Simulation summary

## Heusler TiPd₂Sn (110) (Fm-3m, no. 225), 6.8 Å thin film
TM results
density of states within about 0.2 eV of the Fermi energy: 0.990 states/eV per atom

## Ba₂MgAu (110) (P4/mmm, no. 123), 8.5 Å thin film
hybrid DFT (HSE06) results
density of states within about 0.2 eV of the Fermi energy: 0.980 states/eV per atom

## Nb2CSe2 (P-3m1), sheet, 1 layer
r²SCAN+D3(BJ) results
density of states within about 0.2 eV of the Fermi energy: 0.184 states/eV per atom

## LaTi2Ga4 (I4/mmm)
DFT (r2SCAN) results
density of states within about 0.2 eV of the Fermi energy: 0.768 states/eV per atom

## Sc3SiSe (P21/m)
hybrid DFT (HSE06) results
density of states within about 0.2 eV of the Fermi energy: 0.646 states/eV per atom

## Sc₃CuAl₂ (101) (P4/mmm, no. 123), 9.2 Å thin film
vdW-DF3-opt2 results
density of states within about 0.2 eV of the Fermi energy: 0.784 states/eV per atom

## TaNbSi (110) (Fmmm, no. 69), 6.6 Å thin film
hybrid DFT (HSE06) results
density of states within about 0.2 eV of the Fermi energy: 0.561 states/eV per atom

## MoO₂, (111) slab, approx. thickness 8 Å, Se instead of the outermost O
MGGAC results
density of states within about 0.2 eV of the Fermi energy: 0.484 states/eV per atom
spin polarization around the Fermi energy: 3.72 %
maximum spin magnetic moment on a single atom: 1.723 μ_B

## Mo₂Si₃C₅ (010) (Imm2, no. 44), 15.3 Å thin film
MS1 results
density of states within about 0.2 eV of the Fermi energy: 0.489 states/eV per atom

## YPt₅Al₂ (I4/mmm, no. 139)
BEEF-vdW results
density of states within about 0.2 eV of the Fermi energy: 0.222 states/eV per atom

## Ba3In4Ge2 (C2/m), (010) surface, 7.1 Å film
hybrid DFT (HSE06) results
density of states within about 0.2 eV of the Fermi energy: 0.302 states/eV per atom

## Hf2Ta2C3 (C2/m), (001) surface, 15.9 Å film
hybrid DFT (HSE06) results
density of states within about 0.2 eV of the Fermi energy: 0.268 states/eV per atom